Computed values

- TiMn2 (P63/mmc), u: 6.6, j: 0.9, double counting: fixed, bands: r2scan, kelvin: 600: r2SCAN+DMFT at 600 K with U = 6.6 eV, J = 0.9 eV and a fixed double counting relative DMFT spectral weight of the magnetic ions at the poorer gap edge (taken as 0 for no gap or a gap set by a wide band) 0.00 %
- BaRu2O6 (P-31m): HSE06 hybrid DFT heat of formation -1.5 eV per atom